DFT results

## ScNbO₄ (C2/c)
SevenNet-0 (machine-learned potential) results
arithmetic mean of the Voigt and Reuss shear moduli: 51.68 GPa
Hill-averaged Young's modulus: 137.7 GPa
isotropic Poisson ratio (VRH): 0.332
speed of sound (longitudinal, polycrystalline): 6.495 km/s
shear sound speed (polycrystalline): 3.254 km/s
ΘD (elastic): 482.2 K

## Mg₃Hf₅Zr (Cm)
PET-OMAD-S (machine-learned potential) results
arithmetic mean of the Voigt and Reuss shear moduli: 31.48 GPa
Hill-averaged Young's modulus: 81.78 GPa
maximum zone-centre vibrational frequency of the computational cell: 223.6 cm-1
mixing energy relative to MgZr₂ and MgHf₂ in the R3̄m structure: -0.875 meV/atom
isotropic Poisson ratio (VRH): 0.299
speed of sound (longitudinal, polycrystalline): 3.528 km/s

## Sn₂Ge₃C (Cm)
PET-OMAD-S (machine-learned potential) results
arithmetic mean of the Voigt and Reuss shear moduli: 38.71 GPa
Hill-averaged Young's modulus: 98.86 GPa
isotropic Poisson ratio (VRH): 0.277
Vickers hardness HV from an empirical formula: 5.846 GPa
speed of sound (longitudinal, polycrystalline): 4.600 km/s
shear sound speed (polycrystalline): 2.556 km/s

## LiPdAu6 (I4/mmm)
PET-OMat-S (machine-learned potential) results
arithmetic mean of the Voigt and Reuss shear moduli: 19.94 GPa
Hill-averaged Young's modulus: 56.62 GPa
second-order elastic constant C11: 140.8 GPa
second-order elastic constant C12: 104.7 GPa
second-order elastic constant C13: 111.1 GPa
second-order elastic constant C33: 125.6 GPa

## Ti₃WCu₂ (P4/mmm)
PET-MAD-S 1.6 (machine-learned potential) results
arithmetic mean of the Voigt and Reuss shear moduli: 36.91 GPa
Hill-averaged Young's modulus: 101.5 GPa
second-order elastic constant C11: 164.7 GPa
second-order elastic constant C12: 137.6 GPa
second-order elastic constant C13: 117.6 GPa
second-order elastic constant C33: 150.1 GPa

## B3 BeSe
DFT (LDA) results
arithmetic mean of the Voigt and Reuss shear moduli: 56.16 GPa
Hill-averaged Young's modulus: 137.7 GPa
second-order elastic constant C11: 137.4 GPa
second-order elastic constant C12: 56.96 GPa
second-order elastic constant C44: 70.22 GPa
maximum zone-centre vibrational frequency of the computational cell: 620.3 cm-1

## MgBe₃H₄F₄ (C2)
PET-MAD-S 1.6 (machine-learned potential) results
arithmetic mean of the Voigt and Reuss shear moduli: 10.92 GPa
Hill-averaged Young's modulus: 23.28 GPa
maximum zone-centre vibrational frequency of the computational cell: 2044 cm-1
isotropic Poisson ratio (VRH): 0.066
speed of sound (longitudinal, polycrystalline): 3.960 km/s
shear sound speed (polycrystalline): 2.699 km/s

## K₃In₂Cl₅ (I4/mmm)
PET-OMat-S (machine-learned potential) results
arithmetic mean of the Voigt and Reuss shear moduli: 7.81 GPa
Hill-averaged Young's modulus: 20.12 GPa
second-order elastic constant C11: 25.50 GPa
second-order elastic constant C12: 15.55 GPa
second-order elastic constant C13: 6.22 GPa
second-order elastic constant C33: 35.78 GPa

## vacancy-ordered double perovskite Cs₂TeCl₆
DFT (PBEsol) results
arithmetic mean of the Voigt and Reuss shear moduli: 6.18 GPa
Hill-averaged Young's modulus: 15.63 GPa
second-order elastic constant C11: 17.65 GPa
second-order elastic constant C12: 7.77 GPa
second-order elastic constant C44: 7.18 GPa

## AgHg₂InSe₄ (I4̄2m)
SevenNet-l3i5 (machine-learned potential) results
arithmetic mean of the Voigt and Reuss shear moduli: 12.69 GPa
Hill-averaged Young's modulus: 34.63 GPa
second-order elastic constant C11: 53.23 GPa
second-order elastic constant C12: 37.72 GPa
second-order elastic constant C13: 37.73 GPa
second-order elastic constant C33: 51.40 GPa

## ZrSn₂S₂Se₄ (P3m1)
MACE-MPA-0+D3(BJ) (machine-learned potential) results
arithmetic mean of the Voigt and Reuss shear moduli: 19.44 GPa
Hill-averaged Young's modulus: 48.12 GPa
second-order elastic constant C11: 108.6 GPa
second-order elastic constant C12: 31.91 GPa
second-order elastic constant C13: 4.87 GPa
second-order elastic constant C33: 32.35 GPa

## CaMg2P2 (P-3m1)
MACE-MPA-0 (machine-learned potential) results
arithmetic mean of the Voigt and Reuss shear moduli: 41.05 GPa
Hill-averaged Young's modulus: 101.5 GPa
second-order elastic constant C11: 120.4 GPa
second-order elastic constant C12: 47.18 GPa
second-order elastic constant C13: 32.82 GPa
second-order elastic constant C33: 111.8 GPa

## Ti₂WNi (P4/mmm)
PET-OMat-S (machine-learned potential) results
arithmetic mean of the Voigt and Reuss shear moduli: 52.06 GPa
Hill-averaged Young's modulus: 141.2 GPa
second-order elastic constant C11: 231.6 GPa
second-order elastic constant C12: 166.2 GPa
second-order elastic constant C13: 108.8 GPa
second-order elastic constant C33: 247.2 GPa

## MgIr2Sn2 (P-3m1)
MACE-MPA-0 (machine-learned potential) results
arithmetic mean of the Voigt and Reuss shear moduli: 45.94 GPa
Hill-averaged Young's modulus: 121.9 GPa
second-order elastic constant C11: 159.6 GPa
second-order elastic constant C12: 78.64 GPa
second-order elastic constant C13: 86.28 GPa
second-order elastic constant C33: 263.9 GPa

## CsBiF₄ (P4/mmm)
SevenNet-l3i5 (machine-learned potential) results
arithmetic mean of the Voigt and Reuss shear moduli: 25.22 GPa
Hill-averaged Young's modulus: 65.41 GPa
second-order elastic constant C11: 104.5 GPa
second-order elastic constant C12: 34.80 GPa
second-order elastic constant C13: 25.67 GPa
second-order elastic constant C33: 102.0 GPa

## TiMnRhGe (F-43m)
MACE-MPA-0 (machine-learned potential) results
arithmetic mean of the Voigt and Reuss shear moduli: 78.61 GPa
Hill-averaged Young's modulus: 204.7 GPa
second-order elastic constant C11: 238.3 GPa
second-order elastic constant C12: 139.1 GPa
second-order elastic constant C44: 107.1 GPa
isotropic Poisson ratio (VRH): 0.302

## TaTiHf₃NbSi₄ (Pm)
PET-OMat-S (machine-learned potential) results
arithmetic mean of the Voigt and Reuss shear moduli: 101.7 GPa
Hill-averaged Young's modulus: 252.6 GPa
maximum zone-centre vibrational frequency of the computational cell: 449.0 cm-1
mixing energy relative to TaTiNb₄Si₄ and TaTiHf₄Si₄ in the P4/m structure: 0.908 meV/atom
isotropic Poisson ratio (VRH): 0.242
speed of sound (longitudinal, polycrystalline): 5.601 km/s

## BeInAlTe₄ (I4̄)
DFT (PBEsol) results
arithmetic mean of the Voigt and Reuss shear moduli: 20.27 GPa
Hill-averaged Young's modulus: 51.00 GPa
second-order elastic constant C11: 51.77 GPa
second-order elastic constant C12: 22.70 GPa
second-order elastic constant C13: 28.40 GPa
second-order elastic constant C33: 54.94 GPa

## Hg₄SSe₂Te (R3m)
DFT (PBEsol) results
arithmetic mean of the Voigt and Reuss shear moduli: 13.91 GPa
Hill-averaged Young's modulus: 38.16 GPa
second-order elastic constant C11: 72.85 GPa
second-order elastic constant C12: 39.64 GPa
second-order elastic constant C13: 35.28 GPa
second-order elastic constant C33: 80.85 GPa

## Sc₆In₄AlGa (I4/mmm)
PET-MAD-S 1.6 (machine-learned potential) results
arithmetic mean of the Voigt and Reuss shear moduli: 39.42 GPa
Hill-averaged Young's modulus: 96.93 GPa
maximum zone-centre vibrational frequency of the computational cell: 298.0 cm-1
mixing energy relative to Sc₃In₂Al and Sc₃In₂Ga in the P4/mmm structure: 1.392 meV/atom
isotropic Poisson ratio (VRH): 0.230
speed of sound (longitudinal, polycrystalline): 4.560 km/s

## CaMg₂Cu₂ (I4/mmm)
MACE-MPA-0 (machine-learned potential) results
arithmetic mean of the Voigt and Reuss shear moduli: 16.25 GPa
Hill-averaged Young's modulus: 43.27 GPa
second-order elastic constant C11: 50.26 GPa
second-order elastic constant C12: 38.95 GPa
second-order elastic constant C13: 34.47 GPa
second-order elastic constant C33: 71.33 GPa

## Nb₃Mo₃RuRh (Pmm2)
PET-OMat-S (machine-learned potential) results
arithmetic mean of the Voigt and Reuss shear moduli: 97.74 GPa
Hill-averaged Young's modulus: 256.0 GPa
isotropic Poisson ratio (VRH): 0.310
speed of sound (longitudinal, polycrystalline): 6.016 km/s
shear sound speed (polycrystalline): 3.159 km/s
ΘD (elastic): 414.6 K

## MgCuIn (F4̄3m)
PET-OMat-S (machine-learned potential) results
arithmetic mean of the Voigt and Reuss shear moduli: 17.86 GPa
Hill-averaged Young's modulus: 48.64 GPa
second-order elastic constant C11: 86.51 GPa
second-order elastic constant C12: 44.63 GPa
second-order elastic constant C44: 16.06 GPa
isotropic Poisson ratio (VRH): 0.362

## BaGeTe₂ (R3̄m)
PET-MAD-S 1.6 (machine-learned potential) results
arithmetic mean of the Voigt and Reuss shear moduli: 22.40 GPa
Hill-averaged Young's modulus: 56.98 GPa
second-order elastic constant C11: 66.29 GPa
second-order elastic constant C12: 20.31 GPa
second-order elastic constant C13: 34.12 GPa
second-order elastic constant C33: 67.58 GPa